DFT results

At the HSE06+D3(BJ)//r2SCAN+rVV10 level, Cu_6/TiO2(110) (rutile, clean surface) (lowest form found, unreacted with the surface) (remark: the same calculation in r2SCAN+rVV10 missed its lab check; the program warned about an electronic state; depends on the slab's thickness) shows an energy per atom to break the cluster up completely into isolated adatoms on the surface of 0.95 eV, a cluster binding energy per atom with respect to atoms in vacuum (> 0 if bound) of 2.40 eV and a binding energy relative to separate adsorbed clusters of 4 and 2 atoms (positive if bound) of 1.13 eV.
At the HSE level, Rh on Ga's site in InGaZnO4 (P2/m) (with its cations ordered, in its lowest form at each charge) (remark: not checked against measurements) shows a (+1/0) level relative to the valence band maximum of 1.50 eV, a dε(+1/0)/dP, referenced to the VBM of -5 meV/GPa and a pressure coefficient of the (+1/0) transition level relative to the conduction band, as depth below the CBM of 28 meV/GPa.
According to PBEsol + Boltzmann transport with electron-phonon scattering, Li2AuGa (F-43m) (remark: the same calculation in r2SCAN missed its lab check) has a phonon-limited electrical resistivity at 295 K of 8.19 μΩ·cm and a λ_mfp at 295 K, from ρλ/ρ_e-ph of 10.8 nm.
According to rev-vdW-DF2, CCHCHC* on Rh(111) (remark: this method missed its lab check) has a formation energy referenced to gas-phase CH4 and H2 of 3.97 eV.
According to r²SCAN, a Ga atom (with a share of the trapped electrons; neighbours O at 1.90, 1.96 and 2.08 Å; nearest metal Zn at 2.38 Å; 4.02 Å from the defect) at an O vacancy holding one H (charge -1; as H on metal; the missing O was bonded to 1 In, 2 Ga and 1 Zn; nearest metals Zn at 1.8 Å, In at 2.2 Å, Ga at 2.4 Å, Ga at 3.1 Å and Zn at 3.4 Å) in amorphous indium gallium zinc oxide with an atomic ratio of In:Ga:Zn = 1:2:1 (remark: not checked against measurements; a learned potential made the glass; it may ionize in a larger cell; metals trap two of the electrons, and in HSE06 such forms are almost never as stable as charge +1; without the cell's charged background, about 0.2 eV higher per unit of positive charge; with the core hole its sign may differ) has an initial-state gallium 1s core-electron binding energy minus its mean value in the film without defects of -0.04 eV and an initial-state Ga 1s core-level binding energy shift relative to the same atom in the defect-free structure of -0.22 eV.
At the rev-vdW-DF2 level, an ordered monolayer of the alcohol C12H26O (R-OH → RO* + H*, R = dodecyl, H* on a surface anion) on pristine (001) facet of monoclinic-phase WO3 (3.69 molecules per nm², 2 per cell) (remark: this kind of calculation missed its lab check; such tilts were far too large; protons moved, so the layer isn't quite the equation's product) shows an average tail tilt angle from the surface normal of 50 degrees.
According to optB88-vdW//r2SCAN+rVV10, the reaction HBpin → B(pin)* + H* (HBpin = pinacolborane) on clean TiN (100) facet (1.16 nm² cell) (remark: not checked against measurements) has a reaction energy to the adsorbed products, relative to the separated reactants of -0.72 eV.
At the r2SCAN on r2SCAN+rVV10 geometries level, Al on the Zr sublattice paired with a missing O atom at the 180° ferroelectric domain wall on (100) in polar orthorhombic (Pca2₁) ZrO2 (with the tetragonal pattern reversed and the polar layers in register, charge +1, defect at (0, 0, 0) and (0.25, -0.25, 0.25) of the non-polar parent's cell, 3-fold O site, one defect per 51 Å² of wall) (remark: not checked against measurements; the defect changes its form as the wall passes; uncorrected for its images' field, which can attract the wall) shows an absolute difference in defect energy between the two domains of 0.008 eV.
According to r2SCAN+rVV10 on rescaled rev-vdW-DF2 geometries, In-substituted Cu(111) (one host atom replaced in the top layer) (remark: the same calculation in rev-vdW-DF2 missed its lab check on pure metals) has a reaction energy of In-for-Cu substitution by InH3 gas, with 3/2 H2(g) and solid Cu as by-products of -2.89 eV and an energy of the impurity at this site relative to the same kind of site 4.1 Å deep (negative means more stable here) of -1.29 eV.
At the DD-PBE0 level, missing oxygen atom in amorphous In-Ga-Zn oxide with In, Ga and Zn in the atomic ratio 2:1:1 (Fermi level at the conduction band minimum, against ½O2) (remark: a learned potential made the glass; not checked against measurements) shows a std. dev. over samples of the combined lowest formation energy and long-range migration barrier, charge +2 of 0.27 eV.
According to DD-PBE0 + transition-state theory with r2SCAN prefactors, O vacancy in amorphous Ga–Zn–O with a cation ratio Ga:Zn of 1:5 (150-atom sample no. 1) (remark: a learned potential made the glass; not checked against measurements) has a base-10 logarithm of the defect diffusivity in cm²/s at 100 °C, Fermi energy at the conduction band edge, with trapping at charge 0 of -31.4, a base-10 logarithm of the defect diffusivity in cm²/s at 200 °C, Fermi energy at the conduction band edge, with trapping at charge 0 of -25.0, a base-10 logarithm of the defect diffusivity in cm²/s at 300 °C, Fermi energy at the conduction band edge, with trapping at charge 0 of -20.9 and a base-10 logarithm of the defect diffusivity in cm²/s at 400 °C, Fermi energy at the conduction band edge, with trapping at charge 0 of -18.0.
According to transition-state theory on ωB97M-V//r2SCAN+rVV10, Mo(CO)6 adsorbed on a full inhibitor layer of pivalic acid (bound by tBuCOOH + NH2* → C5H9O2* + NH3; 3.4 per nm²) on amorphous Si3N4 with 4.3 NH2 and 4.3 NH per 100 Å² of surface (1.16 nm² cell, gas at 10 Pa) (remark: not checked against measurements; one patch of a glass that a learned potential made; the slab has a lower form; with estimated vibrations) has a base-10 logarithm of the equilibrium fractional coverage of the intact adsorbate at 250 °C, without reactions of -9.4.
At the DFT-LDA level, barium-doped HfO2 in the polar Pca2_1 phase, Ba on 3.12% of cation sites with compensating V_O on 1.56% of O sites ((001) film at -2% biaxial strain, one quasi-random Hf31BaO63 cell, uniform polarization reversal through the tetragonal structure) (remark: the same calculation in r2SCAN+rVV10 missed its lab check; the tetragonal structure is distorted; real films switch at far lower fields) shows an intrinsic coercive field from the maximum slope of the switching path, forward of 23.0 MV/cm and a homogeneous-switching coercive field from the path's steepest slope, backward of 10.3 MV/cm.
At the rev-vdW-DF2 level, CH3NCH(ads) → CH3N(ads) + CH(ads) on CoSi2(111) with Si termination shows a TS C···N distance (bond cleavage) of 2.32 angstrom, a TS imaginary mode frequency with a frozen slab (absolute value) of 165 cm-1, a net adsorbate charge at the transition state from Bader analysis of -1.85 e and a zero-point energy correction to the forward activation energy of -0.09 eV.
According to HSE, Ni migration by the interstitial mechanism in wurtzite GaN (P63mc) (path: the lowest for long-range travel within one plane, charge +2) (remark: not checked against measurements) has a migration barrier of 1.82 eV.
At the r2SCAN+rVV10 level, a free-standing (100) film of 12 cation layers cut from antipolar orthorhombic (Pbca) HfO2 (indexed on a 10.0 × 5.2 × 5.0 Å cell, bare) (remark: not checked against measurements) shows an effective coordination number (ECoN) of cation layer 1, counted from the surface (average of the two surfaces) of 5.4, an effective coordination number (ECoN) of cation layer 2, counted from the surface (average of the two surfaces) of 6.8, an effective coordination number (ECoN) of cation layer 3, counted from the surface (average of the two surfaces) of 6.9, an effective coordination number (ECoN) of cation layer 4, counted from the surface (average of the two surfaces) of 6.9, an effective coordination number (ECoN) of cation layer 5, counted from the surface (average of the two surfaces) of 6.9 and an effective coordination number (ECoN) of cation layer 6, counted from the surface (average of the two surfaces) of 6.9.